HSE06 hybrid DFT run on regular As-As bond + 2 F, near the Al₂O₃/In₀.₅Ga₀.₅As(001) interface, As-terminated, 1.2 Å into the In0.5Ga0.5As from interface 1, the upper As-terminated (001) face of In0.5Ga0.5As against Al2O3 (remark: one site in one model; the passivant doesn't stay bonded at the defect) finished: total spin moment in charge state +1 = 1 Bohr magnetons, Hirshfeld spin population of the most spin-polarized atom, As, charge state +1 = 0.22 Bohr magnetons